trigonal SiH in P-3m1, #164, two-dimensional structure, 2 layers / HSE06@PBE / E_vac − E_CBM: 2.68 eV
monoclinic ordered SnS1.5Se0.5 in Cm, #8, two-dimensional structure, 1 layer / rev-vdW-DF2 (remark: doubtful) / E_vac − E_CBM: 5.41 eV
monoclinic Zn3Cd2MgO6(100) surface in C2, #5, 5.1 Å film / DFT-PBE / E_vac − E_CBM: 4.21 eV
GeBi2Te4 in R-3m, sheet, 1 layer / DFT (LDA) / E_vac − E_CBM: 4.30 eV
rhombohedral ordered KCl0.5Br0.5(11-20) surface in R-3m, #166, 4.5 Å film / DFT-PBEsol / E_vac − E_CBM: 1.54 eV
HfO2 in P-3m1, sheet, 2 layers / HSE06@PBE / E_vac − E_CBM: 2.55 eV [observed: HfO2 (phase not stated): electron affinity = 2.7 eV]
indium phosphide (InP), (110) slab, about 8 Å thick, with Sb for the outermost P / DFT-PBE / E_vac − E_CBM: 3.59 eV
ilmenite nickel(II) titanate(0001) surface, 9.2 Å film / DFT-PBE / E_vac − E_CBM: 4.83 eV